When trigonal lithium indium sulfide LiInS2 (P3m1, #156) is calculated with PBEsol+D3(BJ), the calculated band gap is 0.53 eV. In the lab, LiInS2 (Pna21) shows a band gap of 3.57 eV (298 K).